Calculated properties

1. α-cristobalite SiO2(101) slab with single (Q3) silanols at a coverage of 4.9 nm⁻², surface O atom (bonded to H and Si, and to Al of the adsorbate; donating an H bond to O; 0.1 Å below the adsorbate-free surface's top heavy atom) beside intact adsorbed Al(iBu)3, surface coverage 0.61 nm⁻²: r²SCAN ΔSCF on r²SCAN+rVV10 geometries (remark: its lab check passed, but had no case like this) O 1s XPS binding energy referred to the vacuum level of the surface before adsorption and calibrated to a single measured peak 539.16 eV, O 1s chemical shift referenced to the substrate's own O 1s line 1.18 eV, initial-state part of BE(O 1s) − BE(substrate O 1s) 1.08 eV, O 1s final-state shift vs. the substrate line 0.10 eV